Computed values

diamond cubic elemental silicon, interstitial Fe next to Al on a lattice site, charge +1, spin 2, about Cs symmetry, nucleus: Fe with 1 Al at 2.45 Å and 9 Si at 2.47 to 2.90 Å, part of the defect and with the most spin / PBEsol on HSE06 geometries (remark: transition-metal guests' couplings missed their lab check; the orbital term is left out, and may be large) / ⁵⁷Fe Fermi contact coupling -9.02 MHz / iron-57 axial hyperfine constant (A∥ − A_iso)/2 -0.59 MHz
baddeleyite (zirconium oxide), Fe substituting for Zr, charge +2, spin 3, about C1 symmetry, nucleus: Fe with 6 O at 1.80 to 2.21 Å, part of the defect and with the most spin / r2SCAN on HSE06 geometries (remark: transition-metal guests' couplings missed their lab check; the orbital term is left out, and may be large) / ⁵⁷Fe Fermi contact coupling -6.79 MHz / iron-57 axial hyperfine constant (A∥ − A_iso)/2 2.34 MHz
alpha-aluminium oxide, Fe substituting for Al, charge -1, spin 2, about C1 symmetry, nucleus: Fe with 6 O at 1.95 to 2.16 Å, part of the defect and with the most spin / r2SCAN on HSE06 geometries (remark: transition-metal guests' couplings missed their lab check; the orbital term is left out, and may be large) / ⁵⁷Fe Fermi contact coupling -16.9 MHz / iron-57 axial hyperfine constant (A∥ − A_iso)/2 5.44 MHz
anatase (titania), Fe substituting for Ti, charge 0, spin 2, about D2d symmetry, nucleus: Fe with 6 O at 1.83 to 1.98 Å, part of the defect and with the most spin / HSE06 (remark: transition-metal guests' couplings missed their lab check; the orbital term is left out, and may be large) / ⁵⁷Fe Fermi contact coupling -19.8 MHz / iron-57 axial hyperfine constant (A∥ − A_iso)/2 -3.79 MHz